With r2SCAN meta-GGA, we obtain for Al3K4Si3O12 (P-43n, No. 218) an electrons per atom (filled shells, K 3p) of 6.0, a band centre from the valence band top (filled shells, K 3p) of -15.43 eV, an electrons per atom (filled shells, Al 3p) of 0.7, a band centre from the valence band top (filled shells, Al 3p) of -7.59 eV, an electrons per atom (filled shells, Si 3p) of 0.9 and a band centre from the valence band top (filled shells, Si 3p) of -8.09 eV. With r²SCAN+rVV10, we obtain for NpPm2Rb2S6 (C2/m, No. 12) a sizes of spin moments without 4f moments (with spin-orbit coupling, Np) of 2.77 μB. Calculations on free holes in Ag2BaO4 (I41/a, No. 88) with HSE06 + spin-orbit coupling (remark: The holes are so heavy that they may hop rather than move in bands, which the calculation assumes) yield a highest power factor over relaxation time (300 K) of 15 ×10¹⁰ W/(m K² s), a highest power factor over relaxation time (600 K) of 17 ×10¹⁰ W/(m K² s) and a highest power factor over relaxation time (900 K) of 18 ×10¹⁰ W/(m K² s). With r2SCAN meta-GGA, we obtain for the 197Au Mössbauer spectrum of Au2Ag2Ca (I4/mmm, No. 139) a quadrupole splitting (Au) of -3.38 mm/s, a field gradient Vzz (Au) of -31.8 ×10²¹ V/m² and a field gradient's asymmetry (Au) of 0.00. With r²SCAN+rVV10, we obtain for Hg(AsF6)F (P21/c) a field gradient Vzz (Hg) of -32.7 ×10²¹ V/m², a field gradient's asymmetry (Hg) of 0.15, a quadrupole coupling size (Hg) of 306 MHz and a highest NQR line (Hg) of 153 MHz. Calculations on Zn5AuPd4 (P4/mmm, No. 123) with r2SCAN meta-GGA yield a field gradient Vzz (Au) of 9.31 ×10²¹ V/m², a field gradient's asymmetry (Au) of 0.00, a quadrupole coupling size (Au) of 123 MHz and a highest NQR line (Au) of 61.6 MHz. With r2SCAN meta-GGA, we obtain for the 197Au Mössbauer spectrum of AuNiSc2 (P4/mmm, No. 123) a quadrupole splitting (Au) of -0.84 mm/s, a field gradient Vzz (Au) of -7.94 ×10²¹ V/m² and a field gradient's asymmetry (Au) of 0.00. Calculations on NaB2F8 (C2/m, No. 12) with r²SCAN+rVV10 shifted to the HSE06 gap yield a Abbe number of 5.8. Calculations on amorphous Fe67P17Y16 with r2SCAN meta-GGA (remark: a learned potential made the glass; the density missed its lab check) yield a mean coordination by solid-angle shells of 11.640 and a mean bond length by solid-angle shells of 2.726 Å. Calculations on Ga2MnSe4 (I-42m, No. 121) with r²SCAN + spin-orbit coupling yield an orbital moments (spins along c, Mn) of 0.010 μB and an orbital moments (spins along a, Mn) of 0.014 μB. With r²SCAN+rVV10 with HSE06 band edges, we obtain for a Gd2Ti2O7 (110)/PbS (110) heterostructure (remark: 4f levels left out; this method missed its lab check) a conduction offset (film less substrate) of 0.29 eV. When MnO2 (phase not stated) is measured, the thermal conductivity is 7.234 W/(m K) (298 K). With r²SCAN+U, we obtain for pyrolusite (MnO2) (at 300 K) a lattice thermal conductivity (a) of 48 W/(m K) and a lattice thermal conductivity (b) of 48 W/(m K). Calculations on FeTaZr (Imma, No. 74) with r²SCAN + spin-orbit coupling yield an orbital moments (spins along b, Zr) of -0.003 μB, an orbital moments (spins along c, Zr) of -0.014 μB and an orbital moments (spins along c, Fe) of 0.034 μB. Calculations on Ti3O3N2 (Cm, No. 8) with r²SCAN + spin-orbit coupling yield a undoped Seebeck coefficient (900 K) of -554 μV/K. With r²SCAN + spin-orbit coupling, we obtain for free holes in MgS (R3m, No. 160) a highest power factor over relaxation time (600 K) of 23 ×10¹⁰ W/(m K² s). With r²SCAN with HSE06 band edges, we obtain for the point defect Mn_Ca in CaCN2 (R-3m, No. 166) (in the growth that favours it most) a formation energy with Fermi level in mid gap of 1.31 eV.